| formula | symmetry | system | method | ΔE relative to the Pmm2 ordered structure (17% unlike pairs) [meV atom⁻¹] |
|---|---|---|---|---|
| TaMoN2 | Pmm2, no. 25 | ordering with Pmm2 symmetry, 50% of pairs unlike | PET-OMAD-S (machine-learned potential) | -26.04 |